Formula, Space group, Method, Result
Pd9Au2Sn, "P4/mmm, no. 123", r²SCAN, reflectivity for light of wavelength 450 nm 56 %; reflectivity for light of wavelength 550 nm 61 %; reflectivity for light of wavelength 633 nm 67 %; reflectivity for light of wavelength 650 nm 67 %
Ca7As3N2, "Cmmm, no. 65", r2SCAN+rVV10, imaginary dielectric function ε_2 (interband only) at 0.5 eV 12; imaginary dielectric function ε_2 (interband only) at 0.75 eV 3.7; imaginary dielectric function ε_2 (interband only) at 1 eV 4.3; imaginary dielectric function ε_2 (interband only) at 1.25 eV 4.0; imaginary dielectric function ε_2 (interband only) at 1.5 eV 1.5; imaginary dielectric function ε_2 (interband only) at 2 eV 0.82
Pt2Ag3Au, P-3m1, r²SCAN, smallest silver–silver separation d_min 2.82 Å; shortest Ag–Au bond length 2.83 Å; smallest platinum–platinum separation d_min 2.83 Å
Ag2VBr6, "C2/c, no. 15", r2SCAN+U+rVV10, formation energy per atom -0.53 eV atom⁻¹
BaCu(SeO4)2, "P-1, no. 2", HSE, theoretical minimum vertical gap between the valence and conduction bands 4.21 eV
K2SrCdF6, "P2_1/c, no. 14", r²SCAN, hole eff. mass (b direction) 2.9 m0; hole eff. mass (a direction) 3.1 m0; m_h* (⊥ ab plane) 4.3 m0
BaScO3, "Pm-3m, no. 221", r²SCAN, mean Bader basin volume V_Bader of Ba 22.6 Å³; mean Bader basin volume V_Bader of Sc 8.1 Å³; mean Bader basin volume V_Bader of O 14.1 Å³
C14H12Br2O6Zn, C2/c, r2SCAN+rVV10, electric field gradient (EFG) V_zz at zinc nuclei 7.66 ×10²¹ V/m²; η_Q(Zn) 0.10; magnitude of the Zn quadrupole coupling constant 22.6 MHz; highest pure quadrupole resonance frequency of zinc 6.76 MHz; electric field gradient (EFG) V_zz at bromine nuclei 73.2 ×10²¹ V/m²; η_Q(Br) 0.11
Zr4In3Al, P4/mmm, r²SCAN, "absorption cross section per particle volume (C_abs/V) for a small sphere immersed in water, 400 to 700 nm 14 μm²/μm³; absorption cross section per particle volume (C_abs/V) for a small sphere immersed in water, 700 to 1350 nm 6.7 μm²/μm³"
Dy3CuSnS7, "P6_3, no. 173", r²SCAN, incompressibility 66 GPa
K2FeS2F, "P-3m1, no. 164", r²SCAN, electric field gradient (EFG) V_zz at iron nuclei 0.66 ×10²¹ V/m²; η_Q(Fe) 0.58; electric field gradient (EFG) V_zz at fluorine nuclei 0.087 ×10²¹ V/m²; η_Q(F) 0.77
K3Cu3Nb2S8, "C2/c, no. 15", r²SCAN, electronic band gap at the r2SCAN level without SOC 2.08 eV